We ran optPBE-vdW on ScGaSeTe2 (R-3m, No. 166) and found that its formation enthalpy is -0.8 eV/atom. When BiLa6S12 (R-3, No. 148) is calculated with r2SCAN, the formation enthalpy is -1.9 eV/atom. When Pb5SnSi2 (I-4, No. 82) is calculated with AM05 (remark: doubtful: it includes the strain energy of another functional's geometry), the formation enthalpy is 0.4 eV/atom. We ran PET-OMAD-S (machine-learned potential) on Hf2TiB6 (P6/mmm, No. 191) and found that its formation enthalpy is -1.1 eV/atom. We ran r2SCAN on ordered In0.2Ga0.8P0.8Sb0.2 (Cm, No. 8) and found that its formation enthalpy is -0.4 eV/atom. We ran HSE06 on ordered K0.5Na2.5H2F (Cm, No. 8) (remark: doubtful: it includes the strain energy of another functional's geometry) and found that its formation enthalpy is -1.1 eV/atom. When CaRb2ClI3 (Immm, No. 71) is calculated with PBEsol, the formation enthalpy is -1.8 eV/atom. When YMnF6 (Fm-3m) is calculated with r2SCAN, the formation enthalpy is -3.6 eV/atom. We ran PBEsol on ZnRhZr2 (Fm-3m, No. 225) and found that its formation enthalpy is -0.4 eV/atom. We ran PET-OMat-S (machine-learned potential) on Zn4BeSe3Te2 (Imm2, No. 44) and found that its formation enthalpy is -0.6 eV/atom. When Al3Ga2InSb6 (P3m1, No. 156) is calculated with optB88-vdW, the formation enthalpy is -0.2 eV/atom. We ran HSE06 on Zn3Ir2 (P-3m1, No. 164) and found that its formation enthalpy is -0.1 eV/atom. We ran SCAN on PbCd4TeSe4 (Cm) (remark: doubtful: it includes the strain energy of another functional's geometry) and found that its formation enthalpy is -0.6 eV/atom. When ordered WNbGe0.5Si3.5 (P4mm, No. 99) is calculated with PBEsol, the formation enthalpy is -0.5 eV/atom. When ZrY2As3 (I4/mmm, No. 139) is calculated with HSE06, the formation enthalpy is -1.6 eV/atom. We ran PET-OMat-S (machine-learned potential) on Lu4SnC2Bi (P-6m2) and found that its formation enthalpy is -0.6 eV/atom. We ran PET-OMat-S (machine-learned potential) on IrCo3GeSi3 (R3, No. 146) and found that its formation enthalpy is -0.5 eV/atom. We ran MS-PBEl on Sc2Se (P-3m1, No. 164) and found that its formation enthalpy is -1.0 eV/atom. We ran SCAN+rVV10 on ordered Zr0.5Ti0.5TaMo3 (Amm2, No. 38) (remark: doubtful: it includes the strain energy of another functional's geometry) and found that its formation enthalpy is 0.0 eV/atom. We ran PBEsol+D3 on CuSiAsSe (R3m, No. 160) (remark: doubtful: it includes the strain energy of another functional's geometry) and found that its formation enthalpy is -0.2 eV/atom. We ran MS-B86bl on GaTa4C2P (P-6m2, No. 187) and found that its formation enthalpy is -0.6 eV/atom. We ran HSE06 on Mo4CoNb (Cmm2, No. 35) (remark: doubtful: a missing or small moment may come from starting with too little spin, or none) and found that its formation enthalpy is 0.2 eV/atom. When Al3Si (Pm-3m, No. 221) is calculated with vdW-DF2, the formation enthalpy is 0.2 eV/atom. When RuMo2TiN2 (Imm2, No. 44) is calculated with r²SCAN+SOC, the formation enthalpy is -0.5 eV/atom. We ran PBEsol on Sc2Mn2NiRh3 (Fmmm) and found that its formation enthalpy is -0.5 eV/atom. When ordered Y2NBr2.5Cl0.5 (Cm, No. 8) is calculated with r²SCAN+D3(BJ)-ATM, the formation enthalpy is -2.3 eV/atom. We ran HSE06 on Sn3In5Ni4 (P-43m, No. 215) and found that its formation enthalpy is -0.2 eV/atom. We ran SG4 on Mo2Zr2CN (P2/m, No. 10) and found that its formation enthalpy is -0.7 eV/atom. We ran r2SCAN on Cu2NbTaLa (I-4m2, No. 119) and found that its formation enthalpy is 0.2 eV/atom. We ran rev-vdW-DF2 on Hf3S5Te (P3m1) (remark: doubtful: it includes the strain energy of another functional's geometry) and found that its formation enthalpy is -1.6 eV/atom. In the lab, SbOCl (monoclinic, P21/c) shows a formation enthalpy of -374 kJ/mol. We ran rev-vdW-DF2 on SbOCl (P4/nmm, No. 129) and found that its formation enthalpy is -1.3 eV/atom. When Sr2Ca2Zn2Bi3As (Cm) is calculated with BEEF-vdW, the formation enthalpy is -0.8 eV/atom.